{"formula": "m-HfO2", "case": "tungsten atom occupying a hafnium lattice site, M_tot = 0 μ_B at q = +2, M_tot = 1 μ_B at q = +1", "xc": "DFT (r2SCAN)", "remark": "such values missed their lab check", "emission width at 0 K (electron capture at charge +2) [eV]": 0.53}